DFT results

Si7C3 (Cm), Bi substituting for Si (site 4 of 7), 1 in 21 | r2SCAN meta-GGA | DOS within ~0.4 eV of EF: 0.118 states/eV per atom